Calculated properties

r2SCAN gives an O atom (bonded to 2 In and 2 Ga; 3.89 Å from the defect) at an O vacancy (charge +2; the missing O was bonded to 3 In and 1 Ga; nearest metals In at 2.3 Å, Ga at 2.4 Å, In at 2.5 Å, In at 3.2 Å and Ga at 3.5 Å) in amorphous In-Ga oxide (In:Ga = 2:1) (remark: such values missed their lab check; a learned potential made the glass) an oxygen-17 quadrupolar coupling C_Q of 3.06 MHz and an electric field gradient asymmetry parameter of 0.63.